Computed values

## Rb2TiBr4I2 (space group C2/m), (010) surface, 11.2 Å film
PET-OMAD-S (machine-learned potential) results
specific surface energy: 0.07 J/m2

## monoclinic AsFeSe (space group P21/c, no. 14), (010) surface, 11.6 Å thick
SevenNet-l3i5 (machine-learned potential) results
specific surface energy: 0.87 J/m2

## cubic Ag2LaY (space group Fm-3m, no. 225), (110) surface, 10.4 Å thick
GGA-PBEsol results
specific surface energy: 0.94 J/m2

## Y2Pt6Si (space group C2/m), (110) surface, 9.5 Å film
r2SCAN+SOC results
remark: doubtful: it includes the strain energy of another functional's geometry
specific surface energy: 1.91 J/m2

## tetragonal HfScSn (space group P4/nmm, no. 129), (100) surface, 8.4 Å thick
rev-vdW-DF2 results
remark: doubtful: it includes the strain energy of another functional's geometry
specific surface energy: 1.67 J/m2

## monoclinic AlAsGa2Te3 (space group Cm, no. 8), (010) surface, 8.2 Å thick
GGA-PBEsol results
specific surface energy: 0.38 J/m2

## monoclinic Al2As5B2In (space group Cm, no. 8), (010) surface, 7.5 Å thick
r2SCAN+SOC results
remark: doubtful: it includes the strain energy of another functional's geometry
specific surface energy: 0.66 J/m2

## MgZn2Te3 (space group I-4m2), (100) surface, 4.4 Å film
GGA-PBEsol results
specific surface energy: 0.29 J/m2

## trigonal NiSb2Sn (space group P3m1, no. 156), (11-20) surface, 6.1 Å thick
BLYP results
specific surface energy: 0.27 J/m2

## MnCoGe (space group P63/mmc), (10-10) surface, 3.5 Å film
LDA results
remark: doubtful: it includes the strain energy of another functional's geometry
specific surface energy: 2.46 J/m2

## monoclinic Ge4Ti3Zr2 (space group P21/c, no. 14), (010) surface, 10.3 Å thick
SevenNet-0 (machine-learned potential) results
specific surface energy: 1.83 J/m2

## orthorhombic zinc metatitanate (space group Cmc21, no. 36), (010) surface, 13.7 Å thick
HISS results
remark: doubtful: it includes the strain energy of another functional's geometry
specific surface energy: 0.51 J/m2